Simulation summary

We ran PBEsol on HSE06 geometries on a bismuth-for-indium substitution (BiIn) in bixbyite In2O3 (Ia-3) (q = +1, S = 1/2, 6-fold coordinated In site with a mean O–In distance of 2.19 Å, approximate C2 symmetry) and found that its net spin on all the Bi atoms is 0.16 electrons, its net spin on all the In atoms is 0.04 electrons and its net spin on all the O atoms is 0.80 electrons.